Simulation summary

formula; space group; system; method; remark; result
La₂O₆ScV; P2₁/c; -; r2SCAN+U; without LO-TO splitting; highest optical phonon frequency at Γ 689 cm⁻¹
D022 Ga₃Nb; -; -; r²SCAN; -; "Tc using a Morel–Anderson pseudopotential μ* of 0.10 0.00 K; Tc using a Morel–Anderson pseudopotential μ* of 0.16 0.00 K"
B₅CaF₃O₇; Cmc2₁; -; r²SCAN; -; "refractive index na (E ∥ a) 1.572; index of refraction for b-polarized light 1.480; index of refraction for c-polarized light 1.552"
AlGaMnSe₄; I-4; absolute temperature 600 K; r2SCAN+rVV10; -; "phonon thermal conductivity 2.9 W/mK; κ_lat without phonon-isotope scattering 2.9 W/mK; κ_lat (grain size 100 nm) 1.9 W/mK; thermal diffusivity due to phonons 1.8 mm²/s; volumetric heat capacity at constant volume 1.64 MJ/(m³ K); heat-capacity-weighted anharmonic phonon linewidth as a percentage of frequency 2.1"